Calculated properties

We ran r2SCAN-D4//ωB97X-D3(BJ) on the reaction MoO2(g) + e⁻ → MoO⁻(g) + O(g) (remark: not checked against measurements; a ground state's spin is unsure) and found that its thermochemical threshold energy at 0 K is 5.67 eV.

When the band of the antisymmetric N-H stretch of NH2 bonded to Al and Hf (one mode per cell) at the reacting site after the step N-H* + HfCl4 → N-HfCl3* + HCl on AlN(10-10), with one NH2 on each top Al and one H on each top N (0.9 nm² cell) is calculated with DFT-PBEsol (remark: not checked against measurements; the product may have lower forms; rough, from few k-points), the infrared intensity (per cell, summed over both in-plane directions) is 30 km/mol.

We ran PBEsol on rescaled r2SCAN geometries on an isolated 1.12 nm thick (110) slab of Mo [Im-3m] (thickness 5 ML, temperature 300 K, current direction [1-1-1]) (remark: not checked against measurements) and found that its ballistic conductance per width (Fermi level shifted by -0.2 eV) is 19.5 G₀/nm, its ballistic conductance per width (Fermi level shifted by -0.1 eV) is 19.4 G₀/nm, its ballistic conductance per width (Fermi level shifted by +0.1 eV) is 22.9 G₀/nm and its ballistic conductance per width (Fermi level shifted by +0.2 eV) is 25.7 G₀/nm.

When RuCp2 adsorbed on bare Ge(100), with buckled dimers (p(2×2)) (coverage 0.78 per nm², intact) is calculated with r2SCAN+rVV10 (remark: partly dissociated, with a bond stretched by over 18%), the deformation energy of the surface is 0.61 eV, the deformation energy of the adsorbate is 4.18 eV, the interaction energy of the deformed adsorbate and surface is -6.10 eV and the nonlocal dispersion term of the adsorption energy is -0.60 eV.

We ran ωB97M-V/SMD//B3LYP-D4 on the second intermediate in the aqueous cleavage of the Si-Si bond of SiH2F-SiH3 (a cluster model of silicon) by F⁻ (3 further explicit waters, etchant at 1 mol/L, associative path; at this point: with the bond broken and a new group on the center) and found that its intrinsic atomic orbital charge on the central Si is 1.47 e and its intrinsic atomic orbital charge on the leaving Si is -0.30 e.

We ran a collision-limit estimate on PBE0-D3(BJ) on the gas-phase reaction YCp2(SiH3) → YCp2 + SiH3 (remark: not checked against measurements) and found that its log10 of an upper bound on the high-pressure rate constant in s⁻¹ (200 °C) is -12.4, its log10 of an upper bound on the high-pressure rate constant in s⁻¹ (300 °C) is -7.2 and its log10 of an upper bound on the high-pressure rate constant in s⁻¹ (400 °C) is -3.5.

We ran DFT-r2SCAN on an O atom (bonded to 1 In and 2 Ga; 2.92 Å from the defect) at an O vacancy holding one H (charge -1; as H on metal; the missing O was bonded to 2 Ga and 1 Zn; nearest metals Ga at 1.4 Å, Ga at 1.4 Å, Zn at 1.9 Å, Ga at 3.8 Å and In at 3.8 Å) in underdense amorphous InGaZnO4 of density 5.24 g/cm³ (remark: not checked against measurements; a learned potential made the glass; metals trap two of the electrons, and in HSE06 such forms are almost never as stable as charge +1; without the cell's charged background, about 0.2 eV higher per unit of positive charge; with the core hole its sign may differ) and found that its initial-state O 1s binding-energy shift (relative to its element's mean in the defect-free film) is 0.22 eV and its initial-state O 1s binding-energy shift (relative to the same atom without the defect) is -0.07 eV.

We ran rev-vdW-DF2//r2SCAN+rVV10 on the removal of one surface atom as SiF2(g) on Si(110), with one H on each top Si atom, after adsorbing 4.8 HF per nm² (1.25 nm² cell) (remark: not checked against measurements; a rebuilt layer, which a real surface needn't reach; an upper bound) and found that its removal energy (at the easiest site found, with any ligands taken from the surface) is 1.81 eV.

We ran RPBE//rev-vdW-DF2 on atomic Si adsorbed on Rh(111) precovered with 9.9 Si per nm² (1.01 nm² cell) (remark: the same calculation in rev-vdW-DF2 missed its lab check on clean surfaces) and found that its formation energy (against SiH4(g) and H2(g)) is -0.34 eV and its change in adsorption energy from the clean surface (positive if weaker) is 0.71 eV.

When the reaction Ir(cyclo[CCH2CH2CHCHCH2CH2CH])(MeCp)* → Ir(MeCp)* + cyclo[CCH2CH2CHCHCH2CH2CH]* on Ir(211) is calculated with rev-vdW-DF2, the Ir-C distance in the transition state (breaking bond) is 2.52 Å, the magnitude of the transition state's imaginary frequency (rigid slab) is 150 cm-1, the net Bader charge on the adsorbate in the transition state is -0.28 e and the zero-point correction to the forward barrier is -0.02 eV.

We ran ωB97M-V//ωB97X-D3(BJ) on gaseous ZnH(SH) (name: hydrido(sulfanyl)zinc) (remark: not checked against measurements) and found that its vertical ionization energy is 9.73 eV, its adiabatic ionization energy is 9.57 eV, its adiabatic electron affinity is 0.12 eV and its anion vertical detachment energy is 1.01 eV.

When an O atom (bonded to 1 In and 2 Ga; 2.79 Å from the defect) at an O vacancy holding one H (charge +1; as H on metal; the missing O was bonded to 3 In and 1 Ga; nearest metals In at 1.9 Å, In at 2.5 Å, In at 2.6 Å, Ga at 2.7 Å and Zn at 3.0 Å) in a-In–Ga–Zn–O with cation ratio In:Ga:Zn = 1:2:1 is calculated with DFT-r2SCAN (remark: such values missed their lab check; a learned potential made the glass; includes a lasting rearrangement of the glass), the quadrupole coupling C_Q of ¹⁷O is 5.60 MHz and the field-gradient asymmetry η is 0.16.

We ran DFT-r2SCAN on Ta [Im-3m] (under uniaxial tension along [211], all other stress components relaxed) and found that its distance between the Ta-Ta neighbours that the load stretches most (at 0% tensile strain) is 2.860 Å, its distance between the Ta-Ta neighbours that the load stretches most (at 1% tensile strain) is 2.882 Å, its distance between the Ta-Ta neighbours that the load stretches most (at 2.5% tensile strain) is 2.915 Å, its distance between the Ta-Ta neighbours that the load stretches most (at 5% tensile strain) is 2.972 Å, its distance between the Ta-Ta neighbours that the load stretches most (at 7.5% tensile strain) is 3.029 Å and its distance between the Ta-Ta neighbours that the load stretches most (at 8.8% tensile strain) is 3.060 Å.

When the gas-phase dissociation HfCp2(NH2) → HfCp2 + NH2 is calculated with B2GP-PLYP-D3(BJ)//ωB97X-D3(BJ) (remark: not checked against measurements; a ground state's spin is unsure), the bond dissociation energy at 0 K is 4.61 eV.

When the [Co(C2H2N3)(H2O)5]⁺ cation in water (octahedral, quartet, ligand bound by 1 ring N; ligand, in any protonation state: 1,2,3-triazole) is calculated with B3LYP-D4/C-PCM with no outer waters, the O-H bond length of the most positive H is 0.971 Å, the zero-point energy is 451.0 kJ/mol and the coordination number of Co is 6.

When pentakis(dimethylamido)tantalum adsorbed on a full inhibitor layer of butanethiol (bound by BuSH → C4H9S* + ½ H2; 5.7 per nm²), less one molecule per cell, on clean Ru(0001) surface (lateral cell area 1.57 nm², under 10 Pa of gas) is calculated with transition-state theory on optB88-vdW//r2SCAN+rVV10 (remark: not checked against measurements; with estimated vibrations), the log10 of the equilibrium fractional coverage by the intact molecule, ignoring reactions (250 °C) is -7.3.

When the gas-phase dissociative electron attachment e⁻ + AlH2Br → AlH2⁻ + Br is calculated with CCSD(T)//ωB97X-D3(BJ) (remark: not checked against measurements), the thermochemical threshold energy at 0 K is 3.31 eV.

We ran DFT-HSE06 on the oxygen vacancy next to oxygen-site carbon in baddeleyite-type HfO2 (most favourable atomic arrangement for each defect charge) (remark: the supercell may bias an open shell's anisotropy; not checked against measurements) and found that its lowest principal value of the elastic dipole (positive if it expands the crystal) (charge -1, Fermi level at the valence band top) is 3.1 eV, its middle principal value of the elastic dipole (positive if it expands the crystal) (charge -1, Fermi level at the valence band top) is 4.1 eV and its highest principal value of the elastic dipole (positive if it expands the crystal) (charge -1, Fermi level at the valence band top) is 8.8 eV.

We ran scalar-relativistic MP2 on the isolated neutral Co–Br diatomic system (lowest-energy electronic solution found, head-on encounter, energy as ECM) (remark: not checked against measurements) and found that its distance of closest approach (at 1 eV) is 1.656 Å, its distance of closest approach (at 3 eV) is 1.587 Å, its distance of closest approach (at 10 eV) is 1.442 Å, its distance of closest approach (at 30 eV) is 1.243 Å, its distance of closest approach (at 100 eV) is 0.998 Å and its distance of closest approach (at 300 eV) is 0.793 Å.

We ran r2SCAN+rVV10 on a free-standing (100) film of 8 cation layers cut from anatase (I41/amd) TiO2 (2×1 cell, with 4 HF taken up on each face per 72 Å² cell) (remark: the same calculation in HSE06 missed its lab check; sensitive to the arrangement of H; the k-mesh can miss a band edge) and found that its ionisation energy (from the bulk band edge, mean of both faces) is 8.03 eV.

When the gas-phase reaction Al(CH3)Cl2 → AlCl + CH3Cl is calculated with ωB97M(2)//PBE0-D3(BJ) (remark: the same calculation in ωB97M-V missed its lab check on main-group barriers; the program warned about an electronic state), the activation enthalpy at 298 K (one step) is 438.9 kJ/mol.

When O on N's site in a stack of amorphous Al2O3 between TiN(001) electrodes with 5.2 more O per nm² (4.3 Å inside the electrode from interface 1, at a site bonded to 6 Ti, 8.6×10¹³ per cm²) is calculated with LAK (remark: one site in one model; only its sign was checked against measurements), the shift of the electron barrier (positive if the effective work function rises) is -0.05 eV.

We ran DFT-r2SCAN on Sn on In's site next to interstitial O in bixbyite In2O3 [Ia-3] (charge +1, on the In site with 6 O at 2.13 to 2.23 Å, atom: O with 1 O at 1.49 Å, 1 Sn at 2.02 Å and 1 In at 2.22 Å, part of the defect) and found that its Bader charge of O (ground state) is -0.71 e and its change in the Bader charge of O (from the perfect crystal) is 0.58 e.

We ran HSE06-D3//r2SCAN+rVV10 on HBr adsorbed on β-Si3N4(0001) carrying 6.0 F atoms and 6.0 NH groups per square nanometre (intact molecule, surface coverage 0.67 nm^-2) (remark: not checked against measurements) and found that its adsorption energy (negative if bound) is -0.29 eV.